{"formula": "monoclinic TiGeTe6", "sg": "C2/m", "xc": "r2SCAN+rVV10", "valence-band hole effective mass at an angle of 2° to c [m_0]": 0.19, "effective mass of holes in the b direction [m_0]": 0.26, "m* of holes at 2° from the normal to (100) [m_0]": 4.9}
{"formula": "orthorhombic Zr24Y2O51", "sg": "Pmm2", "xc": "r²SCAN", "a-axis hole effective mass [m_0]": 1.2, "effective mass of holes in the b direction [m_0]": 1.4}
{"formula": "C2H2Cu3I2N3", "sg": "P2/c", "xc": "r2SCAN+rVV10", "effective mass of holes in the b direction [m_0]": 0.48, "hole effective mass m_h* at 2° from [100] [m_0]": 40}
{"formula": "orthorhombic AgC3O4N", "sg": "Pbca", "xc": "r²SCAN", "m*_h,∥c [m_0]": 1.5, "effective mass of holes in the b direction [m_0]": 1.7, "a-axis hole effective mass [m_0]": 5.2}
{"formula": "monoclinic Bi2TeSI2", "sg": "Pm", "xc": "r2SCAN+rVV10", "effective mass of holes in the b direction [m_0]": 0.95, "m* of holes at 17° from the normal to (100) [m_0]": 1.6, "valence-band hole effective mass at an angle of 17° to c [m_0]": 3.2}
{"formula": "trigonal NpHgPbCl6", "sg": "P-31c", "xc": "r2SCAN+rVV10", "effective mass of holes in the a–b plane [m_0]": 5.0, "m*_h,∥c [m_0]": 7.6}
{"formula": "PbTa4O11", "sg": "R32", "xc": "r²SCAN", "effective mass of holes in the a–b plane [m_0]": 5.4, "m*_h,∥c [m_0]": 4.0}
{"formula": "tetragonal Rb4SiSe4", "sg": "P42/nmc", "xc": "r2SCAN+rVV10", "effective mass of holes in the a–b plane [m_0]": 6.8, "m*_h,∥c [m_0]": 16}